DFT results

BLYP+D3 predicts that InGaAl4Se6 (Cm, no. 8) ([010], [001] shear strain component = +2.25%) has a hole effective mass m_h* harmonically averaged over directions of 1.299 mₑ.